Simulation summary

SrNi2Cu4 [I4/mmm] by r²SCAN => field gradient's asymmetry (Cu) 0.95, quadrupole coupling size (Cu) 25.6 MHz, highest NQR line (Cu) 14.6 MHz
Ta3FeRu2 [Cmmm] by r²SCAN => states at the Fermi level 0.47 per eV per atom
Co2FeGeO6 [R3] by r²SCAN+U => mean Bader charge (Co) 1.47 e, mean Bader charge (Fe) 1.93 e, mean Bader charge (Ge) 2.52 e, mean Bader charge (O) -1.23 e
ScRhSi2 [Pnma] by r²SCAN => interband ε2 (3 eV) 20, interband ε2 (5 eV) 11
Ba3FeSb2O9 [C2/m] by r²SCAN+U => resistivity times mean free path along worst axis 494 ×10⁻¹⁶ Ω m²
ScWO4 [Cmmm] by r²SCAN+U => mean spins with what they induce (W) 1 μB
BaMg2AuGe [I4mm] by r²SCAN => states at the Fermi level 0.39 per eV per atom
RbAuI2 [R-3m] by r²SCAN+rVV10 shifted to the HSE06 gap => refractive index at long wavelengths 1.68, electronic permittivity 2.83, refractive index at 589 nm 1.73, birefringence at long wavelengths 0.274, birefringence at 589 nm 0.310, Abbe number 23
ScIr2Si2 [P4/nmm] by r²SCAN => electrons per atom (filled shells, Sc 3d) 1.8, band centre from the Fermi level (filled shells, Sc 3d) -2.21 eV, electrons per atom (filled shells, Ir 5d) 8.2, band centre from the Fermi level (filled shells, Ir 5d) -3.62 eV, electrons per atom (filled shells, Si 3p) 2.8, band centre from the Fermi level (filled shells, Si 3p) -4.52 eV
niccolite (NiAs) by r²SCAN => mean Bader charge (Ni) 0.14 e, mean Bader charge (As) -0.14 e
HfMnGe2 [Pbam] by r²SCAN => states at Fermi level with spin-orbit coupling 0.38 per eV per atom
Rb5ICl4 [C2/m] by r²SCAN+rVV10 => distance to the next valence band 0.29 eV
C13H7ClN2O2 [P-1] by r²SCAN+rVV10 => mean electron effective mass 6.30 electron masses
ScRh3C [Pm-3m] by r²SCAN (remark: metallic, and in good metals electrons carry most of the heat) => bulk over shear modulus 2.46, longitudinal sound speed 6.31 km/s, transverse sound speed 3.24 km/s, mean sound speed 3.63 km/s, Debye temperature 454 K, minimum lattice thermal conductivity 1.3 W/(m K)
Nb3AlN [Cmcm] by r²SCAN => nearest neighbours (Nb–N) 2.16 Å, nearest neighbours (Nb–Al) 2.70 Å
Na2U3Se8 [C2/m] by r²SCAN+rVV10 => energy above hull 86 meV/atom, cohesive energy 4.56 eV/atom, density 5.80 g/cm³, formation energy with spin-orbit coupling -1.356 eV/atom
LuNbO4 [P2/c] by r²SCAN => electrons per atom (filled shells, O 2p) 4.9, band centre from the valence band top (filled shells, O 2p) -2.34 eV
Sc4Pd2PtAg [R-3m] by r²SCAN (remark: metallic, and in good metals electrons carry most of the heat) => bulk over shear modulus 2.97, longitudinal sound speed 4.66 km/s, transverse sound speed 2.24 km/s, mean sound speed 2.52 km/s, Debye temperature 285 K, minimum lattice thermal conductivity 0.73 W/(m K)
ordered Cs0.5Li3.5P2O7 [P-1] by r²SCAN => elastic constant (C11) 109 GPa, elastic constant (C12) 31.9 GPa, elastic constant (C13) 30.3 GPa, elastic constant (C22) 110 GPa, elastic constant (C23) 36.6 GPa, elastic constant (C33) 103 GPa
Zr5InSb3 [P6_3/mcm] by r²SCAN => absorption of a small sphere in water (400 to 700 nm) 16 μm²/μm³, absorption of a small sphere in water (700 to 1350 nm) 4.8 μm²/μm³
RbPuO(AsO4) [C2/c] by HSE => calculated band gap 2.72 eV
AcAlH6 [R-3m] by r²SCAN shifted to the HSE06 gap => refractive index at long wavelengths 2.15, electronic permittivity 4.62, refractive index at 589 nm 2.23, birefringence at long wavelengths 0.032, birefringence at 589 nm 0.032, Abbe number 21
Ca2NiRh3Ga4 [P-4m2] by r²SCAN => states at the Fermi level per eV per atom of its element (Ca 3d) 0.23, states at the Fermi level per eV per atom of its element (Ni 3d) 0.26, states at the Fermi level per eV per atom of its element (Rh 4d) 0.36, states at the Fermi level per eV per atom of its element (Ga 4s) 0.055, states at the Fermi level per eV per atom of its element (Ga 4p) 0.34
MgNiTiO(PO4)2 [Pnma] by r²SCAN+U => calculated band gap 3.42 eV
LiMnNp2O8 [Cmmm] by r²SCAN+U => energy above hull 73 meV/atom, density 7.60 g/cm³
Ba6As2PCl3 [C2/m] by r²SCAN+rVV10 => electron mass (at 2° from the normal to the ab plane) 0.45 m_e, electron mass (across that direction) 0.48 m_e
Hf4In5Ga2 [P2/m] by r²SCAN => mean Bader basin volume (Hf) 17.3 Å³, mean Bader basin volume (In) 23.9 Å³, mean Bader basin volume (Ga) 19.2 Å³
BiSc3(BO3)4 [R32] by r²SCAN => distance to the next valence band 0.37 eV
PtP2S6 [R3] by r²SCAN+rVV10 => electron density of states mass 5.3 m_e, effective density of conduction states at 300 K 3.1e+20 per cm³, distance to the next conduction band 0.30 eV, hole mass 2.5 m_e, hole density of states mass 10 m_e, effective density of valence states at 300 K 8.1e+20 per cm³
KZnSb [P-6m2] by r²SCAN+rVV10 => bulk over shear modulus 1.47, longitudinal sound speed 3.77 km/s, transverse sound speed 2.25 km/s, mean sound speed 2.49 km/s, Debye temperature 237 K, minimum lattice thermal conductivity 0.47 W/(m K)
Ca3V5O12 [C2/c] by r²SCAN+U => mean electron effective mass 7.10 electron masses
Y3Ir2PtIn2Sn [Amm2], 193Ir Mössbauer spectrum by r²SCAN => isomer shift against Ir metal (Ir) 1.05 mm/s